Crystal & System & Method & Remark & Result \\
\hline
low quartz (SiO₂) & Cr_Si, charge -2, spin 2, about C2 symmetry, nucleus: Si with 4 O at 1.56 to 1.65 Å, 3.11 Å from the atom with the most spin, mean of 2 alike & PBEsol on HSE06 geometries & - & net spin on the atom (in its Voronoi cell) 0.008 electrons \\
initially bare amorphous InGaZnO4, after replacing 6.0 O per nm² by 2 F each & 1.16 nm² cell & r2SCAN+rVV10 & one patch of a glass that a learned potential made & mean Bader charge before the modification (surface Ga bonded to 2 F of the added atoms) 1.93 e; mean Bader charge after the modification (surface Ga bonded to 2 F of the added atoms) 2.04 e; mean length of the intact back bonds to O before the modification (surface Ga bonded to 2 F of the added atoms) 1.876 Å; mean length of the intact back bonds to O after the modification (surface Ga bonded to 2 F of the added atoms) 1.903 Å \\